DFT results

r2SCAN+rVV10 predicts that the reaction SiH2Cl2(g) → SiH2Cl* + Cl* (dissociative adsorption) at two bonded surface atoms (bare Si and bare Si) on otherwise H-terminated Si(110) (periodic surface cell, 1.25 nm²) has a bond distance of the new Si-Si bond in the product state of 2.36 Å and a new Cl-Si bond length in the product of 2.08 Å.